Computed values

Calculations on Mn3VCr3Ru (Pmmm) with OFR2 (remark: doubtful: the cell and its end members may not have kept one structure) yield an E_mix (ref. V4Cr3Ru and Mn4Cr3Ru, both Pmmm) of -3.805 meV/atom.